DFT results

r2SCAN gives AlGa2Ca4 (R-3m, no. 166) a field gradient Vzz (Ga) of -0.71 ×10²¹ V/m², a field gradient's asymmetry (Ga) of 0.00, a quadrupole coupling size (Ga) of 2.94 MHz, a highest NQR line (Ga) of 1.47 MHz, a field gradient Vzz (Al) of -0.09 ×10²¹ V/m² and a field gradient's asymmetry (Al) of 0.00.

r2SCAN predicts that Ni4La2Ge3Sb (P-4m2, no. 115) has a field gradient Vzz (La) of 4.59 ×10²¹ V/m², a field gradient's asymmetry (La) of 0.30, a quadrupole coupling size (La) of 22.9 MHz, a highest NQR line (La) of 4.86 MHz, a field gradient Vzz (Sb) of -20.2 ×10²¹ V/m² and a field gradient's asymmetry (Sb) of 0.00.

r2SCAN gives Al4Cu2HfSc (Amm2, no. 38) a field gradient Vzz (Sc) of -0.73 ×10²¹ V/m², a field gradient's asymmetry (Sc) of 0.63, a quadrupole coupling size (Sc) of 3.87 MHz, a highest NQR line (Sc) of 0.795 MHz, a field gradient Vzz (Hf) of -8.44 ×10²¹ V/m² and a field gradient's asymmetry (Hf) of 0.62.

r2SCAN predicts that ZnMo4V5 (P4/mmm, no. 123) has a field gradient Vzz (Zn) of -2.46 ×10²¹ V/m², a field gradient's asymmetry (Zn) of 0.00, a quadrupole coupling size (Zn) of 7.26 MHz and a highest NQR line (Zn) of 2.18 MHz.

r2SCAN predicts that NiYSi2 (R-3m, no. 166) has a field gradient Vzz (Si) of 0.11 ×10²¹ V/m² and a field gradient's asymmetry (Si) of 0.00.

r2SCAN gives PtRhNiNb (I-4m2, no. 119) a field gradient Vzz (Nb) of -4.02 ×10²¹ V/m², a field gradient's asymmetry (Nb) of 0.00, a quadrupole coupling size (Nb) of 31.1 MHz, a highest NQR line (Nb) of 5.18 MHz, a field gradient Vzz (Ni) of -4.90 ×10²¹ V/m² and a field gradient's asymmetry (Ni) of 0.00.

r2SCAN+U predicts that Na4Cu3FeO8 (R-3m) has a field gradient Vzz (Cu) of 0.87 ×10²¹ V/m², a field gradient's asymmetry (Cu) of 0.78, a quadrupole coupling size (Cu) of 4.64 MHz, a highest NQR line (Cu) of 2.54 MHz, a field gradient Vzz (Fe) of 2.55 ×10²¹ V/m² and a field gradient's asymmetry (Fe) of 0.00.

r2SCAN predicts that AlGa2Ta (I-4m2, no. 119) has a field gradient Vzz (Ta) of -19.5 ×10²¹ V/m², a field gradient's asymmetry (Ta) of 0.00, a quadrupole coupling size (Ta) of 1496 MHz, a highest NQR line (Ta) of 321 MHz, a field gradient Vzz (Al) of -1.12 ×10²¹ V/m² and a field gradient's asymmetry (Al) of 0.00.

r2SCAN+rVV10 gives Nb4AlTe4Se4 (F-43m, no. 216) a field gradient Vzz (Al) of -0.56 ×10²¹ V/m², a field gradient's asymmetry (Al) of 0.00, a quadrupole coupling size (Al) of 1.97 MHz, a highest NQR line (Al) of 0.590 MHz, a field gradient Vzz (Nb) of -3.76 ×10²¹ V/m² and a field gradient's asymmetry (Nb) of 0.41.

r2SCAN+rVV10 gives NbKH2Cl8 (P-1, no. 2) a field gradient Vzz (K) of 0.55 ×10²¹ V/m², a field gradient's asymmetry (K) of 0.88, a quadrupole coupling size (K) of 0.804 MHz, a highest NQR line (K) of 0.451 MHz, a field gradient Vzz (Nb) of 3.17 ×10²¹ V/m² and a field gradient's asymmetry (Nb) of 0.48.

r2SCAN+rVV10 gives NbRhTe2 (P21/c) a field gradient Vzz (Rh) of 6.87 ×10²¹ V/m², a field gradient's asymmetry (Rh) of 0.30, a field gradient Vzz (Nb) of 9.60 ×10²¹ V/m², a field gradient's asymmetry (Nb) of 0.66, a quadrupole coupling size (Nb) of 74.3 MHz and a highest NQR line (Nb) of 11.9 MHz.

r2SCAN+U gives CePb2KBr8 (P2/m, no. 10) a field gradient Vzz (K) of 0.46 ×10²¹ V/m², a field gradient's asymmetry (K) of 0.86, a quadrupole coupling size (K) of 0.671 MHz, a highest NQR line (K) of 0.375 MHz, a field gradient Vzz (Pb) of -8.11 ×10²¹ V/m² and a field gradient's asymmetry (Pb) of 0.35.